Compound	Symmetry	Theory	Minimum optical mode frequency at Γ from a machine-learning force field (MLFF, imaginary modes negative) [1/cm]	Highest Γ-point phonon frequency without LO-TO splitting (machine-learning potential) [1/cm]	Minimum phonon frequency over cell-doubling q-points with a machine-learned interatomic potential (negative values denote imaginary frequencies) [1/cm]	Imaginary soft-mode frequency from an ML potential (most negative value, 0 if none) [1/cm]	Highest phonon frequency from a machine-learned interatomic potential [1/cm]	First moment of the normalised phonon DOS from a machine-learned potential [1/cm]
Sc3Ge2	Cmme	PET-MAD, harmonic, on a structure that the potential relaxed and DFT didn't	36	332	19	0	332	177